DFT results

Q: What does r2SCAN ΔSCF give for a Zn atom (with a share of the trapped electrons; neighbours O at 1.85, 1.88 and 1.95 Å; nearest metal In at 2.89 Å; 3.29 Å from the defect) at an O vacancy (charge 0; the missing O was bonded to 2 Ga and 1 Zn; nearest metals In at 2.1 Å, Zn at 2.1 Å, Ga at 2.2 Å, Ga at 2.9 Å and In at 3.2 Å) in a-InGaZnO4 (remark: not checked against measurements; a learned potential made the glass)?
A: The Zn 2p binding energy relative to the average for zinc in the defect-free film is 0.40 eV.